Calculated properties

[MS2] tetragonal ordered Al0.5Ga0.5P (P-4m2): energy of mixing from AlP and GaP in the F-43m structure = 0.619 meV/atom